Task: estimate the HSE06-D3(BJ)//r2SCAN+rVV10 result for the reaction O-[C3H9Si]* + LaCp3 → O-La(C5H5)2* + [C3H9Si]C5H5 (LaCp3 = tris(cyclopentadienyl)lanthanum) at a full inhibitor layer of (dimethylamino)trimethylsilane (bound by SiMe3(NMe2) + H* → SiC3H9* + C2H7N; 2.5 per nm²) on non-crystalline HfO$_2$ with 6.7 surface OH groups per square nanometer (in-plane cell area 1.19 nm²) (remark: not checked against measurements; one patch of a glass that a learned potential made).
Answer: transition-state energy relative to the separated reactants 2.09 eV, activation energy from the adsorbed state 3.33 eV, reaction energy from the separated reactants to the adsorbed products 0.40 eV and ΔE, separated reactants → separated products 0.36 eV

Q: What does r2SCAN+rVV10 give for the reaction Hf(NMe2)4 → Hf(NMe2)3* + NMe2* (Hf(NMe2)4 = tetrakis(dimethylamido)hafnium) at a full inhibitor layer of CF3C2H4SH (bound by CF3C2H4SH → C3H4SF3* + ½ H2; 6.1 per nm²), less one molecule per cell, on bare W(110) (1.48 nm² cell) (remark: not checked against measurements; a surface atom is drawn up, over an unknown barrier; from a constrained structure, not a true saddle; the reference layer relaxed to a lower form)?
A: The transition-state energy relative to the separated reactants is 4.31 eV, the activation energy from the adsorbed state is 4.94 eV and the change in transition-state energy on inhibition, inhibited minus uninhibited, most favourable site on each surface is 7.90 eV.

Task: estimate the optB88-vdW//r2SCAN+rVV10 result for the reaction [C4H9S]* + HfCp(OMe)3 → OMe* + [C4H9S]Hf(C5H5)(OMe)2 (HfCp(OMe)3 = (cyclopentadienyl)trimethoxohafnium) at a full inhibitor layer of butanethiol (bound by BuSH → C4H9S* + ½ H2; 6.1 per nm²), less one molecule per cell, on bare copper(111) (in-plane cell area 1.48 nm²) (remark: not checked against measurements; from a constrained structure, not a true saddle).
Answer: transition-state energy relative to the separated reactants 2.37 eV and activation energy from the adsorbed state 3.42 eV